Within PBEsol+SOC, PoSe3 (space group Im-3m) is found to have a DOS within ~0.4 eV of E_F of 0.579 states/eV per atom. Zn substituting for Mn in beta-MnNi (Zn doping level: 25%) was studied in r²SCAN, where its DOS within ~0.4 eV of E_F equals 0.410 states/eV per atom, its spin polarisation near the Fermi level equals -20.84 %, its net spin magnetisation per cell equals 14.34 μB and its largest atomic spin magnetic moment equals 3.735 μB. Ga substituting for Zn in As2Pd7Sb2Zn (space group C2/m) (site fraction 1/4) was studied in r²SCAN, where its DOS within ~0.4 eV of E_F equals 0.404 states/eV per atom. Within rVV10, Cl substituting for S (site 2 of 3) in Mo3ReS6Te2 (space group Pmm2) (Cl doping level: 8.33%) is found to have a DOS within ~0.4 eV of E_F of 0.271 states/eV per atom. Y4AsSb3 (space group Cmmm) was studied in LDA, where its DOS within ~0.4 eV of E_F equals 0.162 states/eV per atom. Within r2SCAN+SOC, AgIr14Ta12 (space group Fmm2) is found to have a DOS within ~0.4 eV of E_F of 0.635 states/eV per atom. CuMgS4Sn (space group Imma) was studied in mBEEF, where its DOS within ~0.4 eV of E_F equals 0.684 states/eV per atom. SrGaBi (space group Pnma) was studied in r2SCAN+SOC, where its DOS within ~0.4 eV of E_F equals 0.191 states/eV per atom. Within SCAN, S3Sn2Te (space group P3m1) is found to have a DOS within ~0.4 eV of E_F of 0.204 states/eV per atom. Within WC, Sc4GaC2Bi (space group P-6m2) is found to have a DOS within ~0.4 eV of E_F of 0.422 states/eV per atom. Within LDA, a neutral vacancy on the Zr sublattice in Zn3Zr (space group P63/mmc) (24-atom host supercell) is found to have a DOS within ~0.4 eV of E_F of 0.440 states/eV per atom. Ni substituting for Cu in CuPSe (space group Pnma) (site fraction 1/8) was studied in GGA-PBEsol, where its DOS within ~0.4 eV of E_F equals 0.292 states/eV per atom. Within HISS, Al substituting for Sn in NiSn4 (space group P4/nbm) (Al doping level: 12.5%) (remark: doubtful: this method may have relaxed the cell to another structure than the given one) is found to have a DOS within ~0.4 eV of E_F of 0.306 states/eV per atom. Within r²SCAN, neutral Co on the Ta site in Co2NbRu4Ta (space group Pmm2) (32-atom host supercell) is found to have a DOS within ~0.4 eV of E_F of 0.949 states/eV per atom, a spin polarisation near the Fermi level of -18.68 %, a net spin magnetisation per cell of 15.94 μB and a largest atomic spin magnetic moment of 2.003 μB. CGe5Si2 (space group Pm) was studied in GGA-PBEsol, where its DOS within ~0.4 eV of E_F equals 0.129 states/eV per atom. Within HISS, MnFe2Co2 (space group P3m1) is found to have a DOS within ~0.4 eV of E_F of 0.371 states/eV per atom, a spin polarisation near the Fermi level of -38.31 % and a largest atomic spin magnetic moment of 4.251 μB. Sb substituting for Si in A15 Nb3Si (space group Pm-3n) (1 in 8) was studied in LDA, where its DOS within ~0.4 eV of E_F equals 1.062 states/eV per atom. Within r²SCAN, a neutral B-on-Ge antisite in Co6BGe2 (space group P-62m) (27-atom cell) is found to have a DOS within ~0.4 eV of E_F of 0.740 states/eV per atom, a spin polarisation near the Fermi level of -66.93 %, a net spin magnetisation per cell of 22.71 μB and a largest atomic spin magnetic moment of 1.494 μB. A neutral Au vacancy (4-fold site) in La2Au3Zn4Ga (space group P-4m2) (30-atom cell) was studied in GGA-PBEsol, where its DOS within ~0.4 eV of E_F equals 0.604 states/eV per atom. Within r²SCAN, CMo2 (space group I4/mcm) is found to have a DOS within ~0.4 eV of E_F of 0.573 states/eV per atom. Neutral interstitial P in P4Pd4Zr3 (space group Immm) (33-atom host supercell) was studied in r²SCAN (remark: doubtful: the cell, or its vacuum, may be too small for this result), where its DOS within ~0.4 eV of E_F equals 0.358 states/eV per atom. Neutral interstitial Zr in Rh8Sb2Zr (space group Immm) (33-atom host supercell) was studied in GGA-PBEsol (remark: doubtful: the average over energy may be far from the value at the Fermi level itself, and can even change the other way), where its DOS within ~0.4 eV of E_F equals 0.745 states/eV per atom. Ba3Cu3Si2 (space group R-3m) was studied in HISS, where its DOS within ~0.4 eV of E_F equals 0.343 states/eV per atom. In3N2Y9 (space group P-3m1) was studied in BEEF-vdW, where its DOS within ~0.4 eV of E_F equals 0.717 states/eV per atom. Within vdW-DF-cx, Cd substituting for Ir (site 2 of 2) in IrTa (space group Pmma) (site fraction 1/12) is found to have a DOS within ~0.4 eV of E_F of 0.766 states/eV per atom. Sn substituting for Al (site 1 of 3) in Sr2MgIn3Al4 (space group P-4m2) (1 in 16) was studied in r2SCAN+rVV10, where its DOS within ~0.4 eV of E_F equals 0.250 states/eV per atom. W2IrRh3Al2 (space group I4mm) was studied in LDA, where its DOS within ~0.4 eV of E_F equals 0.347 states/eV per atom and its ΔH_mix relative to WRh2Al (P4/mmm) and WIr2Al (P4/mmm) equals -4.362 meV atom⁻¹. Al substituting for Zn in Bi2La6Zn (space group P-62m) (Al doping level: 25%) was studied in HSE, where its DOS within ~0.4 eV of E_F equals 0.915 states/eV per atom. B substituting for O (next to 1 Al and 2 W) in AlO4W (space group Cmmm) (B doping level: 25%) was studied in r2SCAN+SOC, where its DOS within ~0.4 eV of E_F equals 0.292 states/eV per atom. CaCo4La (space group F-43m) was studied in GGA-PBEsol, where its DOS within ~0.4 eV of E_F equals 1.366 states/eV per atom, its spin polarisation near the Fermi level equals -50.58 % and its largest atomic spin magnetic moment equals 0.865 μB. C6NbTi5 (space group P2/m) was studied in WC, where its DOS within ~0.4 eV of E_F equals 0.228 states/eV per atom. In4GaAlSb6 (space group Pmm2) was studied in r²SCAN (remark: doubtful), where its DOS within ~0.4 eV of E_F equals 0.433 states/eV per atom.